formula, symmetry, method, result
SrSc₂Se₄O₁₂, "P1̄, No. 2", DFT-r2SCAN, elastic constant (C24) 11.4 GPa; elastic constant (C25) -4.6 GPa; elastic constant (C26) -2.5 GPa; elastic constant (C34) 14.9 GPa; elastic constant (C35) 11.7 GPa; elastic constant (C36) 9.5 GPa
Cr2Ni3Rh3, Pmmm, DFT-r2SCAN, mean Bader basin volume (Cr) 9.7 Å³; mean Bader basin volume (Ni) 11.4 Å³; mean Bader basin volume (Rh) 15.3 Å³
FeSb₂O₆, "P4₂/mnm, No. 136", r2SCAN+U, mean Bader charge (Fe) 1.54 e; mean Bader charge (Sb) 3.09 e; mean Bader charge (O) -1.29 e
LuSnSbO6, P312, DFT-r2SCAN, "electrons per atom (filled shells, O 2p) 5.0; band centre from the valence band top (filled shells, O 2p) -2.02 eV"
intermetallic La₂Co, "P1̄, No. 2", DFT-r2SCAN, states at the Fermi level per eV per atom of its element (La 5d) 0.59; states at the Fermi level per eV per atom of its element (La 4f) 0.053; states at the Fermi level per eV per atom of its element (Co 3d) 0.31
SrFe₄Cm₃O₁₂, "Pm, No. 6", DFT-HSE06, sizes of the largest moments within atomic spheres (Cm) 6.45 μB; sizes of the largest moments within atomic spheres (Fe) 3.87 μB; sizes of the largest moments within atomic spheres (O) 0.11 μB
cesium thallium antimonide Cs₃TlSb₂, "Ibam, No. 72", r2SCAN+rVV10, "electrons per atom (filled shells, Cs 5p) 6.0; band centre from the valence band top (filled shells, Cs 5p) -9.63 eV; electrons per atom (filled shells, Tl 6s) 1.4; band centre from the valence band top (filled shells, Tl 6s) -6.02 eV; electrons per atom (filled shells, Tl 6p) 1.9; electrons per atom (filled shells, Sb 5s) 1.7"
strontium silver titanium sulfide SrAg₂TiS₄, "I222, No. 23", DFT-r2SCAN, computed least direct gap 0.37 eV